formula; case; theory; remark; result
amorphous ternary oxide containing indium and zinc in a mole ratio of 2 to 1; "In atom (with a share of the trapped electrons; neighbours O at 2.12, 2.14, 2.21, 2.21 and 2.38 Å; nearest metal In at 2.81 Å; 4.39 Å from the defect) at interstitial H (charge -1; as a hydroxyl; nearest metals In at 2.4 Å, In at 2.5 Å, In at 2.6 Å, Zn at 2.6 Å and In at 2.9 Å)"; LAK on r²SCAN geometries; "such values missed their lab check, which had only other elements; a learned potential made the glass; the structure isn't a minimum in HSE06; it may ionize in a larger cell; metals trap two of the electrons, and in HSE06 such forms are almost never as stable as charge +1; includes a lasting rearrangement of the glass"; "quadrupole coupling C_Q of ¹¹⁵In 131 MHz; field-gradient asymmetry η 0.25"
amorphous ternary oxide containing indium and zinc in a mole ratio of 1 to 1; In atom (bonded to 5 O at 2.06 to 2.17 Å), defect-free, quenched sample 5; LAK on r²SCAN geometries; "such values missed their lab check, which had only other elements; a learned potential made the glass"; quadrupole coupling C_Q of ¹¹⁵In -71 MHz
amorphous In-Zn oxide (In:Zn = 5:1); In atom (bonded to 6 O at 2.12 to 2.28 Å), defect-free, quenched sample 7; r²SCAN with semicore states; "such values missed their lab check, which had only other elements; a learned potential made the glass"; quadrupole coupling C_Q of ¹¹⁵In -160 MHz
amorphous InGaZnO_x (In/Ga/Zn molar ratio 2/3/1); "In atom (bonded to 6 O; to 5 O without the defect; 3.79 Å from the defect) at interstitial H (charge -1; as H on metal; nearest metals In at 1.7 Å, In at 3.0 Å, Ga at 3.1 Å, Ga at 3.3 Å and Ga at 3.6 Å)"; HSE06 on r²SCAN geometries; "such values missed their lab check, which had only other elements; a learned potential made the glass; usually not the lowest form at this charge"; quadrupole coupling C_Q of ¹¹⁵In -332 MHz